DFT results

| Crystal | Space group | System | Method | Remark | Result |
|---|---|---|---|---|---|
| Pb5HgSe6 | C2/m | - | hybrid DFT (HSE06) | - | volume 28.5 Å³/atom |
| monoclinic Ba2SrPbS4 | No. 10 | in the unit cell of Ba2SrPbSe4 | RS-DDH+SOC | - | theoretical smallest direct gap 3.114 eV |
| tetragonal In2Al | No. 123 | - | DFT (PBEsol) | without LO-TO splitting | highest zone-center phonon 211 cm-1 |
| cubic MnTiF6 | No. 225 | -2% axial strain in the [111] direction | hybrid DFT (HSE06) | without LO-TO splitting | highest zone-center phonon 665 cm-1 |